Simulation summary

formula  symmetry  case  theory  remark  result
FrAgF5  C2/m  -  DFT-PBEsol  without LO-TO splitting  top optical phonon 595 cm⁻¹
Ga3NPAs  P3m1  neutral Ga vacancy (site 4 of 6), 36-atom cell  DFT (LDA)  doubtful  net spin moment of the cell 1.001 μB
Ba5LiNb4O15  R-3m, no. 166  neutral barium vacancy (site 1 of 3), 25-atom supercell, elemental reference states  DFT-PBEsol  -  defect formation energy 6.57 eV
Al2Ca2Ga  C2/m, no. 12  (0 1 0) slab, 6.7 Å thick layer  DFT-HSE06  -  work function 3.43 eV